DFT results

DFT (r2SCAN) gives RuWO4 in P-421m, tetragonal (2:2 superlattice) a bulk modulus of 280 GPa.
EAM (force field) gives MoWCo8Pt2 in P-4m2, tetragonal (1:1 superlattice) a bulk modulus of 218 GPa.